DFT results

Rb<sub>3</sub>NaTiO<sub>4</sub> [P2<sub>1</sub>/c] by r2SCAN => ⟨V<sub>Bader</sub>⟩(Rb) 25.9 Å3, ⟨V<sub>Bader</sub>⟩(Na) 9.1 Å3, ⟨V<sub>Bader</sub>⟩(Ti) 8.4 Å3, ⟨V<sub>Bader</sub>⟩(O) 19.2 Å3
triclinic MnC12N4H8Se2Cl2 [P-1, No. 2] by r2SCAN+rVV10 => ⟨V<sub>Bader</sub>⟩(Mn) 11.1 Å3, ⟨V<sub>Bader</sub>⟩(C) 10.1 Å3, ⟨V<sub>Bader</sub>⟩(N) 14.4 Å3, ⟨V<sub>Bader</sub>⟩(H) 6.5 Å3, ⟨V<sub>Bader</sub>⟩(Se) 23.3 Å3, ⟨V<sub>Bader</sub>⟩(Cl) 29.7 Å3
La<sub>2</sub>Ag<sub>3</sub>ZnIn<sub>4</sub> [P-4m2] by r2SCAN => ⟨V<sub>Bader</sub>⟩(La) 25.3 Å3, ⟨V<sub>Bader</sub>⟩(Ag) 24.4 Å3, ⟨V<sub>Bader</sub>⟩(Zn) 19.6 Å3, ⟨V<sub>Bader</sub>⟩(In) 24.5 Å3
HfTa<sub>4</sub>Mo [C2/m] by r2SCAN => ⟨V<sub>Bader</sub>⟩(Hf) 15.6 Å3, ⟨V<sub>Bader</sub>⟩(Ta) 18.8 Å3, ⟨V<sub>Bader</sub>⟩(Mo) 18.7 Å3
BaSr<sub>3</sub>Zn<sub>4</sub> [P4/mmm] by r2SCAN => ⟨V<sub>Bader</sub>⟩(Ba) 30.2 Å3, ⟨V<sub>Bader</sub>⟩(Sr) 22.5 Å3, ⟨V<sub>Bader</sub>⟩(Zn) 36.5 Å3
Rb8Co3O8 [C2/m] by r2SCAN+U => ⟨V<sub>Bader</sub>⟩(Rb) 28.0 Å3, ⟨V<sub>Bader</sub>⟩(Co) 19.7 Å3, ⟨V<sub>Bader</sub>⟩(O) 19.6 Å3
Tl<sub>2</sub>CeNp<sub>2</sub>S<sub>6</sub> [C2/m] by r2SCAN+rVV10 => ⟨V<sub>Bader</sub>⟩(Tl) 32.1 Å3, ⟨V<sub>Bader</sub>⟩(Ce) 19.2 Å3, ⟨V<sub>Bader</sub>⟩(Np) 20.5 Å3, ⟨V<sub>Bader</sub>⟩(S) 31.1 Å3
tetragonal yttrium manganese germanide YMn2Ge2 [I4/mmm] by r2SCAN => ⟨V<sub>Bader</sub>⟩(Y) 16.2 Å3, ⟨V<sub>Bader</sub>⟩(Mn) 14.2 Å3, ⟨V<sub>Bader</sub>⟩(Ge) 23.0 Å3
Li2VBr2Cl2 [Cmmm] by r2SCAN+U => ⟨V<sub>Bader</sub>⟩(Li) 3.9 Å3, ⟨V<sub>Bader</sub>⟩(V) 11.7 Å3, ⟨V<sub>Bader</sub>⟩(Br) 34.0 Å3, ⟨V<sub>Bader</sub>⟩(Cl) 30.6 Å3
C<sub>16</sub>H<sub>36</sub>Cu<sub>2</sub>F<sub>12</sub>N<sub>6</sub>O<sub>4</sub>P<sub>2</sub> [P-1] by r2SCAN+rVV10 => ⟨V<sub>Bader</sub>⟩(F) 14.6 Å3
YbCO<sub>3</sub> [Pmmn] by r2SCAN => ⟨V<sub>Bader</sub>⟩(Yb) 14.5 Å3, ⟨V<sub>Bader</sub>⟩(C) 2.8 Å3, ⟨V<sub>Bader</sub>⟩(O) 11.7 Å3
CoPO3F·3H2O [P-1] by r2SCAN+U+rVV10 => ⟨V<sub>Bader</sub>⟩(Co) 9.2 Å3, ⟨V<sub>Bader</sub>⟩(H) 1.7 Å3, ⟨V<sub>Bader</sub>⟩(P) 2.8 Å3, ⟨V<sub>Bader</sub>⟩(O) 15.5 Å3, ⟨V<sub>Bader</sub>⟩(F) 14.6 Å3
Y<sub>2</sub>NiAs<sub>2</sub> [P6<sub>3</sub>/mmc] by r2SCAN => ⟨V<sub>Bader</sub>⟩(Y) 15.3 Å3, ⟨V<sub>Bader</sub>⟩(Ni) 15.7 Å3, ⟨V<sub>Bader</sub>⟩(As) 28.5 Å3
YIr<sub>2</sub>Sn<sub>2</sub> [P4/nmm] by r2SCAN => ⟨V<sub>Bader</sub>⟩(Y) 16.6 Å3, ⟨V<sub>Bader</sub>⟩(Ir) 25.4 Å3, ⟨V<sub>Bader</sub>⟩(Sn) 18.8 Å3
MoTeO<sub>6</sub> [R-3] by r2SCAN => ⟨V<sub>Bader</sub>⟩(Mo) 8.3 Å3, ⟨V<sub>Bader</sub>⟩(Te) 8.2 Å3, ⟨V<sub>Bader</sub>⟩(O) 13.3 Å3
HfRu<sub>6</sub>Ga<sub>5</sub> [Cmmm] by r2SCAN => ⟨V<sub>Bader</sub>⟩(Hf) 11.6 Å3, ⟨V<sub>Bader</sub>⟩(Ru) 16.7 Å3, ⟨V<sub>Bader</sub>⟩(Ga) 11.3 Å3